rhombohedral TaSe₂H (R3m, #160), neutral tantalum vacancy, supercell size: 28 atoms | PBEsol+SOC (remark: doubtful) | net spin magnetisation per cell: 0.070 Bohr magnetons | maximum local spin moment: 0.128 Bohr magnetons | largest orbital moment magnitude on any atom: 0.003 Bohr magnetons
geikielite (MgTiO3) (R-3), Ru substituting for Ti, 1 in 14 | r2SCAN+D3(BJ)-ATM | net spin magnetisation per cell: 2 Bohr magnetons | maximum local spin moment: 1.298 Bohr magnetons